crystal & symmetry & case & functional & remark & valence band maximum below the vacuum level [eV] & lab value \\
\hline
PbCd2S3 & Imm2 & (100) surface, 8.4 Å film & PBEsol & - & 5.1 & - \\
CdPbTe2 & R-3m & (11-20) slab, film thickness 8.8 Å & PBE & - & 4.6 & - \\
tetragonal β-bismuth trioxide & - & (001) slab, film thickness 8.3 Å & PBEsol & - & 6.3 & - \\
zinc-blende GaAs & F-43m & (110) surface, 16.3 Å film & WC+SOC & - & 4.9 & ionisation energy = 5.4 eV (single crystal, (110) face, cleaved surface, photoelectric yield spectra) \\
lithium bismuthate (LiBiO3) & R-3c & (11-20) slab, film thickness 5.5 Å & r²SCAN & - & 7.4 & - \\
Al6Te3SeS2 & - & sheet & LAK & doubtful & 5.3 & - \\
Ca2Ge & Pnma & (010) surface, 4.8 Å film & LDA & - & 1.1 & - \\
HfNiSi & F-43m & (110) surface, 8.1 Å film & rev-vdW-DF2 & - & 4.2 & - \\
sodium telluride (Na2Te) & Fm-3m & (111) slab, film thickness 16.4 Å & LDA & - & 4.3 & - \\
AgLiCl2 & R-3m & (10-10) surface, 4.3 Å film & PBE & - & 5.2 & - \\
Pb2SSe & P4/nmm & (100) slab, film thickness 8.6 Å & PBE & - & 4.5 & - \\
Hg3Zn2CdS3Se3 & P31m & (10-10) surface, 18.5 Å film & PBEsol & - & 5.6 & - \\